Task: estimate the r2SCAN+rVV10 result for the reaction HfCl4 → HfCl3* + Cl* on bare (110) face of copper (surface cell area 1.08 nm²) (remark: the saddle may be that of another motion).
Answer: dTS(Hf–Cl) of the bond cleaved in the reaction 4.14 Å, lower bound on the magnitude of the imaginary vibrational frequency at the transition state 15 cm⁻¹ and ZPE(TS) − ZPE(separated reactants) 0.00 eV

Task: estimate the scalar-relativistic CCSD(T) result for a free pair of neutral sulfur and chromium atoms (lowest electronic state found, relative to the separated-atom limit) (remark: not checked against measurements).
Answer: interaction energy at a separation of 0.5 Å 804.2 eV, interaction energy at a separation of 0.6 Å 474.1 eV, interaction energy at a separation of 0.7 Å 290.6 eV, interaction energy at a separation of 0.8 Å 174.0 eV, interaction energy at a separation of 0.9 Å 103.9 eV and interaction energy at a separation of 1 Å 63.89 eV